Calculated properties

1. orthorhombic Au$_{2}$Cs$_{2}$Br$_{3}$Cl$_{3}$ [Fmm2], (110) face, film 8.0 angstroms in thickness: DFT (PBE) (remark: doubtful: the k-mesh, or the interpolation on it, may be too coarse) calculated bandgap 1.22 eV
2. tetragonal BiPb [P4/mmm], (110) face, film 7.5 angstroms in thickness: DFT (PBE) calculated bandgap 0.00 eV
3. tetragonal rutile stannic oxide: HSE06@PBE calculated bandgap 2.83 eV; vs observed: band gap 3.5 eV (n-type electrode)
4. rhombohedral Al$_{4}$P$_{2}$AsSb [R3m], (11$\bar{2}$0) face, film 4.1 angstroms in thickness: HSE06 hybrid DFT calculated bandgap 2.66 eV